CO₅Te (space group P2₁/c) by r2SCAN -> density 3.28 g/cm³, energy above competing phases 43 meV/atom, cohesive energy 4.52 eV/atom
SiVZr₂ (space group P2₁/m) by r2SCAN -> density 5.80 g/cm³, energy above competing phases 184 meV/atom, cohesive energy 5.62 eV/atom, states at Fermi level 0.55 per eV per atom
AuBiW₅ (space group P4̄m2) by r2SCAN -> density 16.85 g/cm³, energy above competing phases 71 meV/atom, cohesive energy 6.44 eV/atom, states at Fermi level 0.44 per eV per atom
SiTa₇ (space group P2₁/m) by r2SCAN -> density 15.41 g/cm³, energy above competing phases 27 meV/atom, cohesive energy 7.76 eV/atom, states at Fermi level 0.91 per eV per atom
MoO₆YZn₂ (space group R3̄m) by r2SCAN -> density 5.78 g/cm³, energy above competing phases 225 meV/atom, cohesive energy 5.17 eV/atom, states at Fermi level 0.20 per eV per atom
Cl₆Cu₂Ni (space group C2/m) by r²SCAN+U -> density 3.33 g/cm³, energy above competing phases 25 meV/atom
AlAu₄Sc₂Zn (space group P4/mmm) by r2SCAN -> density 11.53 g/cm³, energy above competing phases 31 meV/atom, cohesive energy 4.04 eV/atom, states at Fermi level 0.46 per eV per atom
Fe₂LiNbP₂ (space group Pmma) by r2SCAN -> density 5.70 g/cm³, cohesive energy 4.66 eV/atom, states at Fermi level 0.408 per eV per atom
HgPRb₂ (space group R3̄m) by r2SCAN -> density 4.61 g/cm³, energy above competing phases 34 meV/atom, cohesive energy 1.74 eV/atom
Pd₅Se₂ (space group C2/c) by r2SCAN -> density 9.97 g/cm³, energy above competing phases 38 meV/atom, cohesive energy 3.85 eV/atom, states at Fermi level 0.52 per eV per atom
Ag₄LiPd (space group C2/m) by r2SCAN -> density 9.27 g/cm³, energy above competing phases 7 meV/atom, cohesive energy 3.00 eV/atom, states at Fermi level 0.24 per eV per atom
Ga₂S₆SiZn (space group Pna2₁) by r²SCAN+rVV10 -> density 3.36 g/cm³, energy above competing phases 28 meV/atom
CoPd₆PtSi₄ (space group P6̄2m) by r2SCAN -> density 9.94 g/cm³, energy above competing phases 55 meV/atom, states at Fermi level 0.16 per eV per atom
Hf₃MnV₈ (space group P4̄m2) by PBEsol -> density 9.22 g/cm³, energy above competing phases 146 meV/atom, states at Fermi level 1.68 per eV per atom
Mg₄O₅Sr (space group Cmcm) by r2SCAN -> density 4.14 g/cm³, energy above competing phases 73 meV/atom, cohesive energy 5.18 eV/atom
Cu₃Ga₃In₂P₂S₆ (space group P4̄m2) by r²SCAN+rVV10 -> density 4.57 g/cm³, energy above competing phases 11 meV/atom, cohesive energy 3.88 eV/atom
CoLa₂Sb₄ (space group P4̄m2) by r2SCAN -> density 6.96 g/cm³, energy above competing phases 80 meV/atom, cohesive energy 4.10 eV/atom, states at Fermi level 0.45 per eV per atom
Lu2HgSiO6 (space group P42/nnm) by r²SCAN+rVV10 -> density 9.14 g/cm³, energy above competing phases 297 meV/atom, cohesive energy 5.91 eV/atom
Ba₃InN₄Sc (space group P2₁/m) by r2SCAN -> density 5.09 g/cm³, energy above competing phases 85 meV/atom, cohesive energy 4.43 eV/atom, states at Fermi level 0.17 per eV per atom
divanadium nitride (V₂N) (space group P3̄m1) by r2SCAN -> density 6.15 g/cm³, energy above competing phases 60 meV/atom, cohesive energy 5.74 eV/atom, states at Fermi level 0.56 per eV per atom [experimental value: V2N (P-31m): density 5.99 g/cm³ (specific gravity)]
C₃SbY₂ (space group C2/m) by r²SCAN+rVV10 -> density 5.11 g/cm³, energy above competing phases 113 meV/atom, cohesive energy 6.34 eV/atom, states at Fermi level 0.29 per eV per atom
TiFeSb (space group F-43m) by r2SCAN -> density 6.94 g/cm³, energy above competing phases 22 meV/atom, cohesive energy 4.32 eV/atom, states at Fermi level 0.40 per eV per atom
Nb₂O₄Si (space group Fd3̄m) by r2SCAN -> density 6.12 g/cm³, energy above competing phases 263 meV/atom, cohesive energy 6.44 eV/atom, states at Fermi level 0.22 per eV per atom
HfVZn₂ (space group P4̄m2) by r2SCAN -> density 9.56 g/cm³, energy above competing phases 47 meV/atom, cohesive energy 3.66 eV/atom, states at Fermi level 0.63 per eV per atom
FeLiTe₄Zn₂ (space group I4̄2m) by r²SCAN+rVV10 -> density 5.14 g/cm³, energy above competing phases 74 meV/atom, cohesive energy 2.94 eV/atom
MgO₅SiTe (space group Pbcn) by r²SCAN+rVV10 -> density 4.20 g/cm³, energy above competing phases 27 meV/atom, cohesive energy 5.28 eV/atom
Co₂Sb₂Se₅ (space group P2₁/m) by r²SCAN+rVV10 -> density 6.69 g/cm³, energy above competing phases 40 meV/atom, cohesive energy 3.52 eV/atom
Al₂S₄Ti (space group P31m) by r²SCAN+rVV10 -> density 2.76 g/cm³, energy above competing phases 82 meV/atom, cohesive energy 4.83 eV/atom
ZnAlCrO4 (space group Imma) by r²SCAN+U -> density 5.01 g/cm³, energy above competing phases 2 meV/atom
B₄Sc (space group P4/mbm) by r2SCAN -> density 3.12 g/cm³, energy above competing phases 24 meV/atom, cohesive energy 6.29 eV/atom, states at Fermi level 0.11 per eV per atom
O₇Pt₂Ru₃ (space group Cmc2₁) by r2SCAN -> density 9.78 g/cm³, energy above competing phases 114 meV/atom, cohesive energy 5.04 eV/atom, states at Fermi level 0.52 per eV per atom
Al₂Ba₂Te₅ (space group Pbca) by r2SCAN -> density 4.91 g/cm³, energy above competing phases 17 meV/atom, cohesive energy 3.81 eV/atom